Computed values

- cubic intermetallic ScTiCo₂(110) slab in Fm3̄m, no. 225, film 6.4 angstroms in thickness: r2SCAN meta-GGA (remark: doubtful) net magnetic moment μ 0.11 μB/atom
- tetragonal ordered Ta₂W₂.₅Mo₀.₅ in P4/mmm, no. 123, substitutional titanium on the tantalum site (Ti(Ta)) (site 1 of 2), on 1 of 16 sublattice sites: r2SCAN meta-GGA density of states N(E) averaged over approximately EF ± 0.4 eV 0.623 states/eV per atom
- monoclinic PbGeI₄ in C2/m, no. 12, isolated sheet, layer count 1: DFT-LDA CBM effective mass 0.24 m₀
- trigonal ordered Mg₀.₅Cd₀.₅S₀.₅Se₀.₅ in P3m1, no. 156, substitutional antimony on the sulfur site (Sb(S)) (site 3 of 3), on 1 of 9 sublattice sites: MACE-MPA-0+D3(BJ) (machine-learned potential) ΔE_sub 2.93 eV
- monoclinic SiS₂ in P2₁/c, no. 14, substitutional vanadium on the silicon site, on 1 of 12 sublattice sites: rVV10 net magnetic moment of the simulation cell (spin only) 1 Bohr magnetons, largest local spin magnetic moment μ_spin 0.884 Bohr magnetons
- orthorhombic silver aluminum tin selenide AgAlSnSe₄ in Imma, no. 74, substitutional silicon on the aluminum site (Si(Al)), on 1 of 4 sublattice sites: DFT-LDA (remark: doubtful: it includes the strain energy of another functional's geometry) ΔE_sub 1.70 eV
- rhombohedral strontium bismuth oxide SrBiO₃ in R3, no. 146, neutral interstitial lithium atom (Liᵢ), 30-site supercell: r2SCAN meta-GGA maximum host-atom displacement 0.524 Å
- V4Cr2Mn3 in P-3m1: DFT (PBEsol) calculated band gap 0.00 eV